First-principles data

[DFT (r2SCAN)] monoclinic Y₂Sc₄In₃C₃ [#15]: Vzz(Y) = 2.30 ×10²¹ V/m², EFG asymmetry parameter η at the Y site = 0.28